DFT results

Crystal; Case; Method; Remark; Partial-Hessian imaginary frequency (remaining host atoms fixed) [cm⁻¹]; Separation between the attacked Si and the departing Si [Å]; Distance between the attacked Si and the S of the molecule [Å]; S(molecule)–H(transferred) distance [Å]; Si(leaving)–H(transferred) distance [Å]
H12Si108 model of a-Si:H with 10% H; reaction Si-Si + H2S → Si-SH + H-Si of one molecule with one Si-Si bond, at one 2.36 Å bond picked as typical, with the attacked Si bonded to 4 Si, and the leaving Si to 4 Si at angles of 88°, 102° and 111° to the bond, at the transition state; r2SCAN+rVV10; "a learned potential made the glass; other bonds change too"; 595; 2.49; 2.79; 1.88; 1.77